W2B [I4/mcm], pressure: 9 GPa by DFT-HSE06 -> D(E) averaged from about 0.2 eV below to about 0.2 eV above E_F 0.421 states/eV per atom